Na4CuHgO3 in P4/mmm
functional: r²SCAN
energy of formation: -1.08 eV per atom

ScC<sub>3</sub>Bi<sub>4</sub> in P3m1
functional: r²SCAN+rVV10
energy of formation: -0.11 eV per atom

monoclinic Sr3LaScN4 in C2/c, #15
functional: r²SCAN
volume: 19.4 Å³ per atom

RuPd<sub>3</sub>P<sub>5</sub> in Pc
functional: r²SCAN+rVV10
net moment: 0.00 μB per atom